First-principles data

[DD-PBE0 + transition-state theory with r2SCAN prefactors] H interstitial in low-density amorphous InGaZnO4 (4.75 g/cm³), independent structural model 3 with 168 atoms (remark: a learned potential made the glass; the activation energy is too high, to judge by measurements): log₁₀(D / cm² s⁻¹) in charge state +1 at 100 °C = -23.5, log₁₀(D / cm² s⁻¹) in charge state +1 at 200 °C = -18.9, log₁₀(D / cm² s⁻¹) in charge state +1 at 300 °C = -15.9
[HISS + transition-state theory with r2SCAN prefactors] a-In-Ga-O (In:Ga = 1:2) containing an H_i defect, independent structural model 6 with 180 atoms (remark: a learned potential made the glass; the activation energy is too high, to judge by measurements): log₁₀(D / cm² s⁻¹) in charge state +1 at 100 °C = -17.3, log₁₀(D / cm² s⁻¹) in charge state +1 at 200 °C = -14.1, log₁₀(D / cm² s⁻¹) in charge state +1 at 300 °C = -12.0
[DD-PBE0 + transition-state theory with r2SCAN prefactors] interstitial H in amorphous Ga-Zn oxide (Ga:Zn = 1:2), mean over samples (remark: a learned potential made the glass; the activation energy is too high, to judge by measurements): log D (base 10, D in cm²/s) at 100 °C with EF pinned at the CBM and trapping in the -1 charge state = -23.8, log D (base 10, D in cm²/s) at 200 °C with EF pinned at the CBM and trapping in the -1 charge state = -19.0, log D (base 10, D in cm²/s) at 300 °C with EF pinned at the CBM and trapping in the -1 charge state = -15.9
[HSE06 (relaxed in HSE06) + transition-state theory with r2SCAN prefactors] a-In-Ga-Zn-O (In:Ga:Zn = 2:3:1) containing an H_i defect, independent structural model 6 with 174 atoms (remark: a learned potential made the glass; the activation energy is too high, to judge by measurements): log D (base 10, D in cm²/s) at 100 °C with EF pinned at the CBM and trapping in the -1 charge state = -20.4, log D (base 10, D in cm²/s) at 200 °C with EF pinned at the CBM and trapping in the -1 charge state = -16.4, log D (base 10, D in cm²/s) at 300 °C with EF pinned at the CBM and trapping in the -1 charge state = -13.9, log D (base 10, D in cm²/s) at 400 °C with EF pinned at the CBM and trapping in the -1 charge state = -12.1
[HISS + transition-state theory with r2SCAN prefactors] oxygen vacancy (V_O) in a-In2O3, independent structural model 4 with 180 atoms (remark: a learned potential made the glass; not checked against measurements): log₁₀(D / cm² s⁻¹) in charge state +2 at 100 °C = -21.7, log₁₀(D / cm² s⁻¹) in charge state +2 at 200 °C = -17.0
[DD-PBE0 + transition-state theory with r2SCAN prefactors] interstitial H in amorphous In-Ga-Mg oxide (In:Ga:Mg = 1:1:1), 154-atom sample no. 2 (remark: a learned potential made the glass; the activation energy is too high, to judge by measurements on In-Ga-Zn oxides): log₁₀(D / cm² s⁻¹) in charge state +1 at 100 °C = -15.3, log₁₀(D / cm² s⁻¹) in charge state +1 at 200 °C = -12.5, log₁₀(D / cm² s⁻¹) in charge state +1 at 300 °C = -10.8, log₁₀(D / cm² s⁻¹) in charge state +1 at 400 °C = -9.6
[r2SCAN + transition-state theory] H_i in amorphous SnO2, independent structural model 4 with 156 atoms (remark: a learned potential made the glass; the activation energy is too high, to judge by measurements on In-Ga-Zn oxides): log₁₀(D / cm² s⁻¹) in charge state +1 at 100 °C = -17.8, log₁₀(D / cm² s⁻¹) in charge state +1 at 200 °C = -14.3, log₁₀(D / cm² s⁻¹) in charge state +1 at 300 °C = -12.0, log₁₀(D / cm² s⁻¹) in charge state +1 at 400 °C = -10.5
[DD-PBE0 + transition-state theory with r2SCAN prefactors] interstitial H in amorphous In-Ga-Zn oxide (In:Ga:Zn = 1:1:2), 162-atom sample no. 3 (remark: a learned potential made the glass; the activation energy is too high, to judge by measurements): log₁₀(D / cm² s⁻¹) in charge state +1 at 100 °C = -14.2, log₁₀(D / cm² s⁻¹) in charge state +1 at 200 °C = -11.6, log₁₀(D / cm² s⁻¹) in charge state +1 at 300 °C = -9.9, log₁₀(D / cm² s⁻¹) in charge state +1 at 400 °C = -8.7
[HSE06 (relaxed in HSE06) + transition-state theory with r2SCAN prefactors] a-In-Ga-Sn-O (In:Ga:Sn = 4:1:1) containing an H_i defect, independent structural model 6 with 155 atoms (remark: a learned potential made the glass; the activation energy is too high, to judge by measurements on In-Ga-Zn oxides): log₁₀(D / cm² s⁻¹) in charge state +1 at 100 °C = -21.5, log₁₀(D / cm² s⁻¹) in charge state +1 at 200 °C = -17.1, log₁₀(D / cm² s⁻¹) in charge state +1 at 300 °C = -14.3, log₁₀(D / cm² s⁻¹) in charge state +1 at 400 °C = -12.3
[r2SCAN + transition-state theory] a-In-Ga-Zn-O (In:Ga:Zn = 1:3:6) containing an H_i defect, independent structural model 3 with 154 atoms (remark: a learned potential made the glass; the activation energy is too high, to judge by measurements): log D (base 10, D in cm²/s) at 300 °C with EF pinned at the CBM and trapping in the -1 charge state = -11.5
[HSE06 + transition-state theory with r2SCAN prefactors] interstitial H in amorphous In-Sn oxide (In:Sn = 5:1), 155-atom sample no. 2 (remark: a learned potential made the glass; the activation energy is too high, to judge by measurements on In-Ga-Zn oxides): log₁₀(D / cm² s⁻¹) in charge state +1 at 100 °C = -20.7, log₁₀(D / cm² s⁻¹) in charge state +1 at 200 °C = -16.7, log₁₀(D / cm² s⁻¹) in charge state +1 at 300 °C = -14.2, log₁₀(D / cm² s⁻¹) in charge state +1 at 400 °C = -12.4